DFT results

TaOsSb (F-43m), (110) surface, 8.7 Å film by r2SCAN+SOC (remark: doubtful) -> work function 4.31 eV